[EAM (force field)] TaW2Mo2 (R-3m, No. 166): volume = 16.2 Å³ per atom
[optPBE-vdW] MoNi2Si3 (Pmc21, No. 26): volume = 13.3 Å³ per atom
[PBEsol] Ti3VC2Sb2 (P3m1, No. 156): volume = 14.2 Å³ per atom
[PBEsol] Sr3AlO (Pm-3m, No. 221): volume = 26.8 Å³ per atom